Computed values

formula & space group & functional & result \\
\hline
ZnPt$_{8}$Ni$_{2}$ & No. 12 & r2SCAN meta-GGA & plasma frequency 3.41 eV; rms Fermi velocity 2.74 ×10⁵ m/s; resistivity times mean free path 14.0 ×10⁻¹⁶ Ω m²; lowest plasma frequency 3.06 eV; highest plasma frequency 3.60 eV; resistivity times mean free path along best axis 11.2 ×10⁻¹⁶ Ω m² \\
La2MnNiSi4 & Amm2 & r2SCAN meta-GGA & plasma frequency 1.72 eV; rms Fermi velocity 2.33 ×10⁵ m/s; resistivity times mean free path 43.9 ×10⁻¹⁶ Ω m²; lowest plasma frequency 1.47 eV; highest plasma frequency 2.09 eV; resistivity times mean free path along best axis 36.3 ×10⁻¹⁶ Ω m² \\
AlMoFe$_{2}$ & No. 225 & r2SCAN meta-GGA & plasma frequency 4.21 eV; rms Fermi velocity 4.11 ×10⁵ m/s; resistivity times mean free path 12.7 ×10⁻¹⁶ Ω m² \\
RhCa$_{4}$P & No. 123 & r2SCAN meta-GGA & plasma frequency 3.18 eV; rms Fermi velocity 4.13 ×10⁵ m/s; resistivity times mean free path 21.1 ×10⁻¹⁶ Ω m²; lowest plasma frequency 2.36 eV; highest plasma frequency 3.52 eV; resistivity times mean free path along best axis 17.9 ×10⁻¹⁶ Ω m² \\
RuMnZr$_{2}$ & No. 225 & r2SCAN meta-GGA & plasma frequency 5.56 eV; rms Fermi velocity 4.81 ×10⁵ m/s; resistivity times mean free path 8.16 ×10⁻¹⁶ Ω m²; spin polarisation of current 0.0 % \\
face-centered cubic Sn & - & r2SCAN meta-GGA & plasma frequency 11.27 eV; rms Fermi velocity 16.2 ×10⁵ m/s; resistivity times mean free path 6.40 ×10⁻¹⁶ Ω m² \\
Ni$_{6}$ScAs$_{4}$ & No. 187 & r2SCAN meta-GGA & plasma frequency 3.26 eV; rms Fermi velocity 3.48 ×10⁵ m/s; resistivity times mean free path 17.4 ×10⁻¹⁶ Ω m²; lowest plasma frequency 2.90 eV; highest plasma frequency 3.88 eV; resistivity times mean free path along best axis 12.7 ×10⁻¹⁶ Ω m² \\
Ni$_{5}$ZrSb & No. 123 & r2SCAN meta-GGA & plasma frequency 2.17 eV; rms Fermi velocity 2.31 ×10⁵ m/s; resistivity times mean free path 27.9 ×10⁻¹⁶ Ω m²; lowest plasma frequency 1.83 eV; highest plasma frequency 2.33 eV; resistivity times mean free path along best axis 23.4 ×10⁻¹⁶ Ω m² \\